Q: What does MACE-MPA-0 (machine-learned potential) give for AgInTeSe in Cc (P1 order with 67% unlike pairs)?
A: The energy relative to the I212121 order is -6.228 meV/atom.

Task: estimate the r2SCAN result for TiSSe in C2 (C2 order).
Answer: energy relative to the I212121 order 0.593 meV/atom

Q: What does MS0 give for orthorhombic AlCuSTe in Ama2 (remark: doubtful: it includes the strain energy of another functional's geometry)?
A: The energy relative to the I212121 order is 42.94 meV/atom.

Q: What does SG4 give for monoclinic SnCdAsP in C2 (C2 ordering, 67% unlike pairs) (remark: doubtful: it includes the strain energy of another functional's geometry)?
A: The energy relative to the I212121 order is 0.002 meV/atom.

Task: estimate the mBEEF result for triclinic AlCuSSe in P1 (P1 ordering, 58% unlike pairs) (remark: doubtful: it includes the strain energy of another functional's geometry).
Answer: energy relative to the I212121 order -0.246 meV/atom

Task: estimate the PBEsol+D3(BJ) result for orthorhombic AlKSeTe in P222_1 (remark: doubtful: it includes the strain energy of another functional's geometry).
Answer: energy relative to the I212121 order -7.366 meV/atom

Q: What does r2SCAN give for AgPAsN in P1 (remark: doubtful: the cells may differ in a second way, such as a distortion that only some of them made, so their differences needn't come from the stated change)?
A: The energy relative to the I212121 order is 49.64 meV/atom.